Q: What does EAM (force field) give for orthorhombic NiPt [Pmmn] (+2% uniaxial strain along [001], other dimensions held)?
A: The energy relative to the unstrained structure is 4.072 meV atom⁻¹ and the applied uniaxial stress (σ > 0 for tension) is 5.093 GPa.

Task: estimate the DFT (PBEsol) result for 413 MAX phase AlTi₄N₃ (+1.8% shear strain between [1-100] and [11-20]).
Answer: energy relative to the unstrained structure 1.680 meV atom⁻¹ and shear stress τ 2.797 GPa

Task: estimate the DFT (PBEsol) result for monoclinic ordered In₀.₈Al₀.₂As [Cm] (+1.5% biaxial strain in the (100) plane).
Answer: energy relative to the unstrained structure 3.968 meV atom⁻¹ and mean in-plane stress σ_∥ (positive = tensile) 1.562 GPa

Q: What does optB88-vdW give for high quartz (silicon dioxide) (+0.8% uniaxial strain along [0001])?
A: The energy relative to the unstrained structure is 0.268 meV atom⁻¹ and the applied uniaxial stress (σ > 0 for tension) is 0.778 GPa.

Task: estimate the PET-OMat-S (machine-learned potential) result for rhombohedral TaHfC₂ [R3̄m] (-3% biaxial strain in the (10-10) plane, other dimensions held).
Answer: energy relative to the unstrained structure 47.54 meV atom⁻¹ and mean in-plane stress σ_∥ (positive = tensile) -23.02 GPa

Q: What does HISS give for tetragonal NiCo₂Ta [I4̄m2] (+4.5% shear strain between [100] and [001]) (remark: doubtful)?
A: The energy relative to the unstrained structure is 10.87 meV atom⁻¹ and the shear stress τ is 6.013 GPa.

Task: estimate the CHGNet 0.3.0 (machine-learned potential) result for tetragonal Sn₂CoNiSr [P4/nmm] (-1% biaxial strain in the (001) plane).
Answer: energy relative to the unstrained structure 1.101 meV atom⁻¹ and mean in-plane stress σ_∥ (positive = tensile) -0.807 GPa

Task: estimate the rev-vdW-DF2 result for monoclinic YLiBr₄ [P2/m] (+2% uniaxial strain along [010]).
Answer: energy relative to the unstrained structure 1.383 meV atom⁻¹ and applied uniaxial stress (σ > 0 for tension) 0.763 GPa

Q: What does PET-MAD-S 1.6 (machine-learned potential) give for antiperovskite SnBa₃O (+3% biaxial strain in the (001) plane, other dimensions held)?
A: The energy relative to the unstrained structure is 16.67 meV atom⁻¹ and the mean in-plane stress σ_∥ (positive = tensile) is 2.549 GPa.

Q: What does PET-OMat-S (machine-learned potential) give for tetragonal Cu₂NiTaTi [P4/nmm] (-3.6% biaxial strain in the (110) plane)?
A: The energy relative to the unstrained structure is 39.30 meV atom⁻¹ and the mean in-plane stress σ_∥ (positive = tensile) is -13.47 GPa.

Q: What does CHGNet 0.3.0 (machine-learned potential) give for rhombohedral LaCsSTe [R3m] (-3.6% biaxial strain in the (0001) plane)?
A: The energy relative to the unstrained structure is 9.128 meV atom⁻¹ and the mean in-plane stress σ_∥ (positive = tensile) is -1.174 GPa.

Q: What does r2SCAN+D3(BJ) give for SiH3F [P21/c] (+0.75% shear strain between [001] and [010])?
A: The energy relative to the unstrained structure is 0.008 meV atom⁻¹ and the shear stress τ is 0.027 GPa.

Q: What does DFT (PBEsol) give for Bi2O2Se [I4/mmm] (+1.5% shear strain between [001] and [100])?
A: The energy relative to the unstrained structure is 0.251 meV atom⁻¹ and the shear stress τ is 0.297 GPa.

Task: estimate the AM05 result for tetragonal Al₂Ru [I4/mmm] (-0.75% biaxial strain in the (100) plane).
Answer: energy relative to the unstrained structure 1.666 meV atom⁻¹ and mean in-plane stress σ_∥ (positive = tensile) -2.577 GPa

Task: estimate the CHGNet 0.3.0 (machine-learned potential) result for layered perovskite Sr2MoO4 [I4/mmm] (+2% uniaxial strain along [001], other dimensions held).
Answer: energy relative to the unstrained structure 3.032 meV atom⁻¹ and applied uniaxial stress (σ > 0 for tension) 3.158 GPa

Task: estimate the SevenNet-0 (machine-learned potential) result for orthorhombic Al₅Ag₆Ti [Cmmm] (+0.5% biaxial strain in the (001) plane).
Answer: energy relative to the unstrained structure 0.188 meV atom⁻¹ and mean in-plane stress σ_∥ (positive = tensile) 0.346 GPa

Task: estimate the vdW-DF-C09 result for cubic CsPbCl3 [Pm-3m] (-0.5% biaxial strain in the (001) plane).
Answer: energy relative to the unstrained structure 0.398 meV atom⁻¹ and mean in-plane stress σ_∥ (positive = tensile) -0.371 GPa

Q: What does PET-OMAD-S+D3(BJ) (machine-learned potential) give for tetragonal BiAlPt₂ZrHf [I4̄] (-1% uniaxial strain along [001])?
A: The energy relative to the unstrained structure is 1.027 meV atom⁻¹ and the applied uniaxial stress (σ > 0 for tension) is -1.637 GPa.

Task: estimate the optPBE-vdW result for triclinic C₁₂H₄I₄O₂S₄ [P1̄] (-1% biaxial strain in the (100) plane).
Answer: energy relative to the unstrained structure 0.416 meV atom⁻¹ and mean in-plane stress σ_∥ (positive = tensile) -0.261 GPa

Task: estimate the MS-PBEl result for Nb2Co2SiGe [P-4m2] (+2.4% uniaxial strain along [001]).
Answer: energy relative to the unstrained structure 7.255 meV atom⁻¹ and applied uniaxial stress (σ > 0 for tension) 6.509 GPa

Q: What does PET-OMAD-S (machine-learned potential) give for Ag5Cu3 [P2/m] (-0.8% biaxial strain in the (001) plane)?
A: The energy relative to the unstrained structure is 0.885 meV atom⁻¹ and the mean in-plane stress σ_∥ (positive = tensile) is -1.188 GPa.

Task: estimate the SevenNet-0 (machine-learned potential) result for cubic InFeMn₆O₂ [Fm3̄m] (-3.6% biaxial strain in the (001) plane).
Answer: energy relative to the unstrained structure 32.09 meV atom⁻¹ and mean in-plane stress σ_∥ (positive = tensile) -8.916 GPa

Q: What does DFT (PBEsol) give for ferruccite (sodium fluoborate) [Cmcm] (+1.2% uniaxial strain along [001])?
A: The energy relative to the unstrained structure is 0.048 meV atom⁻¹ and the applied uniaxial stress (σ > 0 for tension) is 0.675 GPa.

Task: estimate the DFT (PBEsol) result for BaSrAl4S8 [C222] (+2% biaxial strain in the (100) plane, other dimensions held).
Answer: energy relative to the unstrained structure 4.793 meV atom⁻¹ and mean in-plane stress σ_∥ (positive = tensile) 1.487 GPa